Simulation summary

According to r2SCAN+rVV10, a Pca2_1 ZrO2 (101) slab in vacuum (10 cation layers) (polar axis along c, clean surfaces, labeled by the as-cut polarization) (remark: not checked against measurements; the film left that phase as it relaxed, and what it became depends on the search) has a cation Bader charge averaged over cation layer 1 (layer 1 at the positive polar face) of 2.59 e, a cation Bader charge averaged over cation layer 2 (layer 1 at the positive polar face) of 2.67 e, a cation Bader charge averaged over cation layer 3 (layer 1 at the positive polar face) of 2.68 e, a cation Bader charge averaged over cation layer 4 (layer 1 at the positive polar face) of 2.68 e, a cation Bader charge averaged over cation layer 5 (layer 1 at the positive polar face) of 2.68 e and a cation Bader charge averaged over cation layer 6 (layer 1 at the positive polar face) of 2.68 e. According to r2SCAN+rVV10, free-standing Al2O3(100) (θ parent phase, C2/m, thickness of 8 cation layers) (indexed with a = 11.8 Å, b = 2.9 Å, c = 5.6 Å, no adsorbates) (remark: not checked against measurements) has a mean Bader charge of the cations in cation layer 1, counted inward from the surface and averaged over the two faces of 2.50 e, a mean Bader charge of the cations in cation layer 2, counted inward from the surface and averaged over the two faces of 2.51 e, a mean Bader charge of the cations in cation layer 3, counted inward from the surface and averaged over the two faces of 2.50 e and a mean Bader charge of the cations in cation layer 4, counted inward from the surface and averaged over the two faces of 2.50 e. At the r2SCAN+rVV10 level, a freestanding HfO2 membrane with (111) faces and 5 cation layers, derived from the cubic Fm-3m polymorph (in-plane lattice relaxed, with areas as cut, bare, held to its symmetry) (remark: not checked against measurements; keeps its phase only while its symmetry is held) shows a mean Bader charge of the cations in cation layer 1, counted inward from the surface and averaged over the two faces of 2.68 e, a mean Bader charge of the cations in cation layer 2, counted inward from the surface and averaged over the two faces of 2.69 e and a mean Bader charge of the cations in cation layer 3, counted inward from the surface and averaged over the two faces of 2.70 e. According to r2SCAN+rVV10, a free-standing (111) film of 3 cation layers cut from polar orthorhombic (Pca21) Hf0.5Zr0.5O2 (polar axis c, Hf and Zr in alternate planes, bare) (remark: not checked against measurements) has a cation Bader charge averaged over cation layer 1 (layer 1 at the positive polar face) of 2.64 e, a cation Bader charge averaged over cation layer 2 (layer 1 at the positive polar face) of 2.68 e and a cation Bader charge averaged over cation layer 3 (layer 1 at the positive polar face) of 2.64 e. According to r2SCAN+rVV10, the 8-cation-layer free-standing (11-20) slab of hexagonal wurtzite GaN (P63mc) (uncovered surfaces) (remark: not checked against measurements) has a mean Bader charge of the cations in cation layer 1, counted inward from the surface and averaged over the two faces of 1.52 e, a mean Bader charge of the cations in cation layer 2, counted inward from the surface and averaged over the two faces of 1.62 e, a mean Bader charge of the cations in cation layer 3, counted inward from the surface and averaged over the two faces of 1.61 e and a mean Bader charge of the cations in cation layer 4, counted inward from the surface and averaged over the two faces of 1.62 e. At the r2SCAN+rVV10 level, a free-standing rutile (P42/mnm) SnO2(100) slab with 6 cation layers (2×1 cell, with 1 × (O replaced by 2 F) on each face per 30 Å² cell) (remark: not checked against measurements) shows a mean Bader charge of the cations in cation layer 1, counted inward from the surface and averaged over the two faces of 2.57 e, a mean Bader charge of the cations in cation layer 2, counted inward from the surface and averaged over the two faces of 2.60 e and a mean Bader charge of the cations in cation layer 3, counted inward from the surface and averaged over the two faces of 2.60 e. At the r2SCAN+rVV10 level, a freestanding anatase (I41/amd) TiO2 (100) slab with 8 cation layers (cell: 2×1, cell area: 72 Å², HF uptake: 4 per face per cell) (remark: not checked against measurements) shows a mean Bader charge of the cations in cation layer 1, counted inward from the surface and averaged over the two faces of 2.39 e, a mean Bader charge of the cations in cation layer 2, counted inward from the surface and averaged over the two faces of 2.36 e, a mean Bader charge of the cations in cation layer 3, counted inward from the surface and averaged over the two faces of 2.36 e and a mean Bader charge of the cations in cation layer 4, counted inward from the surface and averaged over the two faces of 2.36 e. According to r2SCAN+rVV10, a free-standing (100) nanosheet of β-Ga2O3 (C2/m) containing 6 layers of cations (2×1 slab supercell, top and bottom each binding 2 H2O per 35 Å² cell, (hkl) in the 12.2 × 3.0 × 5.8 Å setting) (remark: not checked against measurements; sensitive to the arrangement of H) has an avg. cation Bader charge, cation layer no. 1 from higher-vacuum-level surface of 1.96 e, an avg. cation Bader charge, cation layer no. 2 from higher-vacuum-level surface of 1.95 e, an avg. cation Bader charge, cation layer no. 3 from higher-vacuum-level surface of 1.96 e, an avg. cation Bader charge, cation layer no. 4 from higher-vacuum-level surface of 1.96 e, an avg. cation Bader charge, cation layer no. 5 from higher-vacuum-level surface of 1.96 e and an avg. cation Bader charge, cation layer no. 6 from higher-vacuum-level surface of 1.94 e.